First-principles data

La2Si2O7 (amorphous), one H2O molecule, at the saddle point of the hop through one cell's limiting aperture, centered 1.57 Å from the closest atom of the undeformed glass, nearest contact H–O 1.39 Å by r2SCAN+rVV10 (remark: a learned potential made the glass; bonds of the glass change; for the intact gas, which may also react with the glass; what the saddle joins is unconfirmed; the barrier is only a lower bound for its path; a lower path may be missing) -> Bader charge of the molecule -0.06 e, longest bond length in the molecule 1.046 Å, largest displacement of an atom of the glass 1.90 Å, strain energy of the glass 1.98 eV, strain energy that stays once the gas is removed 0.70 eV
amorphous Na2Si2O5, one H2 molecule, at one cell's bottleneck, in a ring of 2 Na, 3 Si and 5 O atoms, centred 2 Å from the nearest atom of the undisturbed glass, closest contact H to O 2.15 Å, at the transition state by r2SCAN+rVV10 (remark: a learned potential made the glass; a lower path may be missing) -> Bader charge of the molecule -0.03 e, bond length in the molecule 0.740 Å, largest displacement of an atom of the glass 0.39 Å, strain energy of the glass 0.21 eV